formula & system & functional & remark & lowest ω$_{opt}$(Γ) (< 0 if imaginary) [1/cm] \\
\hline
Ge$_{2}$SSe & sheet, uniaxially strained by +2% along a shortest lattice vector & CHGNet 0.3.0 (machine-learned potential) & doubtful: it relaxed to a cell whose proportions differ from the given one's by over 8% & 40.87 \\